DFT results

| compound | symmetry | functional | formation enthalpy [eV per atom] |
|---|---|---|---|
| GeSi4C5 | I-4m2 | vdW-DF-C09 | -0.11 |